compound	space group	case	theory	result	measured
Cd3 Cs2 Na1	P63/mmc	no spin	DFT (r2SCAN)	cell volume per atom 39.3 Å3/atom	-
PdAsS	C2/c	-	r2SCAN+rVV10	theoretical density 6.01 g/cm^3; decomposition energy (negative if stable) 49 meV per atom; cohesion energy 3.91 eV/atom	-
Ca1 H6 Li2 Sr1	Fm-3m	-	DFT (r2SCAN)	r2SCAN electronic dielectric constant 4.48	-
rock-salt CsBr	Fm-3m	-	r2SCAN+rVV10	calculated direct band gap 4.86 eV	CsBr (CsCl type, Pm-3m): band gap 7.3 eV (mostly low-temperature values)